* NbTa3Si4 (space group Pmmm), at 20 GPa: revTPSS density of states within about 0.2 eV of the Fermi level 0.386 states/eV per atom
* rhombohedral Cu7Mo6 (space group R-3m, rhombohedral), under biaxial strain of +3% in the (0001) plane: LDA (VWN) density of states within about 0.4 eV of the Fermi level 0.836 states/eV per atom
* Nb (space group Im-3m): RPBE density of states within about 0.2 eV of the Fermi level 1.470 states/eV per atom, mean Fermi velocity 5.762 10⁵ m/s
* MoTe2, sheet: DFT-PBE lattice constant a 3.555 Å, mean distance to the nearest neighbour 2.735 Å, height between the outermost atoms 3.616 Å, shortest distance from Mo to its first shell of neighbours 2.735 Å, longest distance from Mo to its first shell of neighbours 2.735 Å